Calculated properties

Calculations on Mo at the Σ5 (310)[001] symmetric tilt grain boundary of Cu (fcc) (sitting substitutionally on Cu positions, solute excess counted as 1.24 solute atoms per nm²) with r²SCAN + Landauer transport (remark: this method missed its lab check on pure metals' clean boundaries; what a magnetic solute adds depends strongly on the functional; the functionals differ on the solute's moment; may not be converged) yield a specific resistance of one spin channel alone (spin up) of 0.772 fΩ m² and a specific resistance of one spin channel alone (spin down) of 0.730 fΩ m².